Calculated properties

HSE predicts that rhombohedral Ti₂PtNiGe₂ (space group #160) (-2% uniaxial strain along [0001]) has a computed bandgap of 1.15 eV.
HISS gives tetragonal Ca₂Ag₂SeTeF₂ (space group #99) a computed bandgap of 2.03 eV.